DFT results

Formula, Method, Remark, Result
lone calcium atom on a free-standing one-layer 1H-MoS₂ membrane with one vacant S column (two S atoms missing), HSE06+rVV10 on r²SCAN+rVV10 geometries, not checked against measurements, barrier to cross the sheet from its landing position 5.58 eV
one Li atom on freestanding single-layer graphene hosting a DV(555-777) defect, RPBE on r²SCAN+rVV10 geometries, not checked against measurements, barrier to cross the sheet from its landing position 2.95 eV
"Y single atom on pristine 1T-phase PtSe₂ monolayer, free-standing", HSE06+rVV10 on r²SCAN+rVV10 geometries, not checked against measurements; may not be converged; a trap on the path costs more to leave, barrier to cross the sheet from its landing position 1.06 eV
single Cu atom on freestanding 1H-MoS₂ monolayer with two adjacent S vacancies in the top S layer, rev-vdW-DF2 on r²SCAN+rVV10 geometries, not checked against measurements, "ΔE‡ for downward passage through the sheet, relative to the landing site on the upper face 3.81 eV; E_b(bottom→top) through the sheet, referenced to the landing site 2.80 eV"
Ag adatom on a free-standing GaS monolayer containing a single top-layer S vacancy, r²SCAN+rVV10, not checked against measurements, "ΔE‡ for downward passage through the sheet, relative to the landing site on the upper face 2.27 eV; E_b(bottom→top) through the sheet, referenced to the landing site 1.20 eV"
single W adatom on suspended graphene with a Stone–Wales (55-77) defect, r²SCAN+rVV10, not checked against measurements, barrier to cross the sheet from its landing position 3.03 eV
single Cs atom on suspended single-layer 1H-MoS₂ with one V_S in the top face, r²SCAN+rVV10, not checked against measurements, "ΔE‡ for downward passage through the sheet, relative to the landing site on the upper face 11.98 eV; E_b(bottom→top) through the sheet, referenced to the landing site 11.62 eV"
one Pt atom on a free-standing octahedral (1T) PtS₂ monolayer missing one S atom from its upper face, RPBE on r²SCAN+rVV10 geometries, not checked against measurements, "ΔE‡ for downward passage through the sheet, relative to the landing site on the upper face 3.72 eV; E_b(bottom→top) through the sheet, referenced to the landing site 2.17 eV"
one Sb atom on a free-standing octahedral (1T) PtS₂ monolayer missing one S atom from its upper face, HSE06+rVV10 on r²SCAN+rVV10 geometries, not checked against measurements; may not be converged, "ΔE‡ for downward passage through the sheet, relative to the landing site on the upper face 3.24 eV; E_b(bottom→top) through the sheet, referenced to the landing site 1.42 eV"
"single Re atom on a freestanding h-BN sheet, one layer thick, with one N atom removed", HSE06+rVV10 on r²SCAN+rVV10 geometries, not checked against measurements; leaving the opening costs more, "ΔE‡ for downward passage through the sheet, relative to the landing site on the upper face 3.86 eV; E_b(bottom→top) through the sheet, referenced to the landing site 3.87 eV"
one Pt adatom on freestanding perfect 1H-MoS₂ monolayer with the in-plane lattice expanded by 2% biaxially, rev-vdW-DF2 on r²SCAN+rVV10 geometries, not checked against measurements, barrier to cross the sheet from its landing position 3.25 eV
one Mo atom on free-standing monolayer h-BN with a six-atom hole (one ring), r²SCAN+rVV10, "not checked against measurements; the atom falls into the opening, which then holds it; leaving the opening costs more", barrier to cross the sheet from its landing position 0.00 eV